Calculated properties

With PET-OMat-S (machine-learned potential), we obtain for MgGa₂Se₂Te₂ (space group #1) an atomic volume of 29.9 Å^3/atom.

Calculations on CaC₄Se₄ (space group #141) with RS-DDH yield a calculated direct band gap of 1.897 eV.

Calculations on Bi₂S₂Se (space group #166) (+0.8% uniaxial strain parallel to [11̄00]) with rVV10 yield a minimum optical phonon frequency ω_min at the Γ point (imaginary modes negative) of 41.11 cm⁻¹.

Calculations on Hf₂ZnN (hafnium zinc nitride) (space group #166) with PET-MAD-S 1.6 (machine-learned potential) (remark: without LO-TO splitting) yield an ω_max(Γ) of 530 cm⁻¹.